{"formula": "orthorhombic Sn2CuK", "sg": "Cmcm, no. 63", "xc": "anisotropic Eliashberg theory in r2SCAN", "anisotropic Eliashberg Tc (r2SCAN) [K]": 0.1}
{"formula": "La3Pd2In3", "sg": "P-62m", "xc": "r2SCAN", "formation enthalpy [eV per atom]": -0.78}
{"formula": "rhombohedral InSc2S", "sg": "R-3m, no. 166", "xc": "r2SCAN+rVV10", "CIELAB a* − b*": -10.9}
{"formula": "LaBi2O4Cl", "sg": "P4/mmm", "case": "temperature: 300", "xc": "HSE06", "lattice thermal conductivity along the c axis at 300 K (BTE, HSE06) [W/m·K]": 0.71}
{"formula": "orthorhombic AlZnPSe", "sg": "Pmm2, no. 25", "xc": "r2SCAN", "magnetic moment [Bohr magnetons per atom]": 0.00}
{"formula": "α-magnesium pyrovanadate", "xc": "r2SCAN+rVV10", "magnetic moment [Bohr magnetons per atom]": 0.00}
{"formula": "orthorhombic Zn4MgSe5", "sg": "Cmc21, no. 36", "xc": "r2SCAN, at 0 K, by one route", "Psp [μC cm⁻²]": 56.0}
{"formula": "orthorhombic Zr6O2N", "sg": "Pnnm, no. 58", "xc": "r2SCAN", "shear modulus [GPa]": 105, "Young's modulus [GPa]": 260}
{"formula": "orthorhombic AlNa3As2", "sg": "Ibam, no. 72", "xc": "PBEsol, with the gap widened to HSE06's", "ion-clamped dielectric constant (Eg increased to the HSE06 value)": 6.6, "static permittivity εs (HSE06-corrected band gap)": 14.8}
{"formula": "orthorhombic MoZrGe", "sg": "Pnma, no. 62", "case": "(001) slab", "xc": "r2SCAN", "E_surf [J/m^2]": 2.29}
{"formula": "orthorhombic Nb2CaO4", "sg": "Pbcm, no. 57", "case": "temperature: 300", "xc": "HSE06", "BTE-calculated κ_latt in the direction of easiest heat flow at 300 K (DFT-HSE06) [W/m·K]": 35.96, "direction-averaged LTC in the isotopically pure limit at 300 K (phonon BTE at the HSE06 level) [W/m·K]": 26.95, "fractional four-phonon scattering rate Γ4/Γ_tot of heat-carrying phonons at 300 K from the HSE06 Boltzmann transport equation (BTE) [%]": 3.0, "HSE06 BTE mean free path Λ50 at 50% thermal conductivity accumulation at 300 K [nm]": 66.5, "lattice contribution to the a-axis thermal conductivity at 300 K (HSE06 + BTE) [W/m·K]": 35.96, "κ_lat along the b axis at 300 K from the phonon Boltzmann equation in HSE06 [W/m·K]": 11.34}
{"formula": "tetragonal MoSc2O6", "sg": "P42/mnm, no. 136", "xc": "r2SCAN+U, from the elastic constants", "polycrystalline P-wave velocity VP [km s⁻¹]": 8.43, "shear-wave speed in the polycrystal [km s⁻¹]": 4.49, "ΘD (elastic) [K]": 644}
{"formula": "Hf2NbIn", "sg": "P4/mmm", "case": "temperature: 300", "xc": "PET-MAD, anharmonic (SCPH), static frequency at 300 K, on a structure that the potential relaxed and DFT didn't", "lowest static optical phonon frequency at Γ (SCPH, ML potential, 300 K) [cm⁻¹]": 91}
{"formula": "orthorhombic WY3O7", "sg": "Cmcm, no. 63", "xc": "r2SCAN+U+rVV10", "formation enthalpy [eV per atom]": -3.47}
{"formula": "orthorhombic TiGd2O5", "sg": "Pnma, no. 62", "xc": "r2SCAN+U with the gap of HSE06, with independent particles", "extinction coefficient k of the film at 193 nm": 0.63, "Re(ñ) of the film at 193 nm": 2.72}
{"formula": "rhombohedral Sc5SbTe4", "sg": "R-3m, no. 166", "case": "(01-12) slab", "xc": "r2SCAN+rVV10", "E_surf [J/m^2]": 0.83}
{"formula": "orthorhombic AlCrB", "sg": "Cmcm, no. 63", "xc": "r2SCAN", "spectral width of the hyperbolic region [eV]": 0.00, "CIELAB chroma": 4, "CIELAB lightness": 76, "red–green coordinate a*": 1, "color coordinate b*": 4, "smallest principal plasma frequency ħω_p [eV]": 1.24}
{"formula": "trigonal Mo4W2Nb3", "sg": "P-3m1, no. 164", "case": "(12-33) slab", "xc": "r2SCAN", "E_surf [J/m^2]": 3.18}
{"formula": "NiAs-type SnPt", "xc": "r2SCAN", "formation enthalpy [eV per atom]": -0.61, "experiment": "formation enthalpy = -117 kJ/mol (NiAs type, 298 K)"}
{"formula": "full-Heusler InNi2Sc", "xc": "r2SCAN, with independent particles", "extinction coefficient k of the film at 365 nm": 2.10, "Re(ñ) of the film at 365 nm": 2.56}
{"formula": "CaTe3O8", "sg": "P42/m", "xc": "DD-r2SCANH with spin-orbit coupling", "difference between the lowest direct and fundamental band gaps (E_dir − Eg) in DD-r2SCANH [eV]": 0.06}
{"formula": "monoclinic In2Te5 (diindium pentatelluride)", "sg": "C2/m, no. 12", "case": "gap: own, wavelength: 589, thickness: 500", "xc": "r2SCAN+rVV10", "theoretical optical absorption edge minus bandgap [eV]": 0.51, "theoretical EP at the smallest direct gap [eV]": 0.20, "RI at 589 nm": 4.67, "Δn at 589 nm": 1.674}
{"formula": "distorted infinite-layer FeCaO2", "xc": "Boltzmann equation in r2SCAN", "ratio of coherence conductivity κc to total lattice thermal conductivity κL at 300 K (BTE with the r2SCAN functional) [%]": 7.30, "r2SCAN Boltzmann-equation mean phonon linewidth relative to frequency at 300 K [%]": 3.05}
{"formula": "orthorhombic Ta2AlO6", "sg": "Cmmm, no. 65", "xc": "r2SCANh", "formation enthalpy [eV per atom]": -3.08}